Co2CuNi2, (10-10)-oriented slab, about 8 Å thick (on the ordered crystal's own axes) by HSE12s → calculated E_g 0.00 eV
CNO2Sc4 (space group I4/mmm), (100) face, 6.7 Å film by HSE06 → calculated E_g 0.00 eV
InSe4Sn3 (space group P4/mmm), (110) face, 8.9 Å film by HSE03 → calculated E_g 0.00 eV
CsCuF3 (space group P4/mbm), (100) face, 12.9 Å film by HSE06 → calculated E_g 3.66 eV
AuGe2Zr2 (space group P4/mbm), (100) face, 13.6 Å film by HISS → calculated E_g 0.00 eV
AlAs2Ga5P4 (space group Cm), (010) face, 17.5 Å film by LDA → calculated E_g 0.95 eV
BiCaIO2 (space group I4mm), (100) face, 4.0 Å film by HSE06 → calculated E_g 3.42 eV
SbScTe (space group Pnma), (100) face, 15.0 Å film by HSEsol → calculated E_g 0.00 eV
Cu8Ni (space group I4/mmm), (001) face, 5.3 Å film by N12 → calculated E_g 0.00 eV
Ag2GeSTe2 (space group Cmc21) by HSEsol → calculated E_g 0.65 eV
AgGa2Sc2 (space group P4/mbm), (100) face, 10.1 Å film by optB88-vdW → calculated E_g 0.00 eV
Al2ScY (space group P4/mmm) by GGA-PBEsol → calculated E_g 0.00 eV
CoCuMnNi (space group Pmmm) by TM → calculated E_g 0.00 eV
MgScNi, (001) film, about 8 Å thick (on the ordered crystal's own axes) by HSEsol+SOC → calculated E_g 0.00 eV
Ir4Sn6Zr (space group I-42m), (001) face, 14.4 Å film by LDA → calculated E_g 0.00 eV
S4Se2TiZr2 (space group Cm), 2D sheet, 2 layers by HSE06+D3(BJ) → calculated E_g 1.15 eV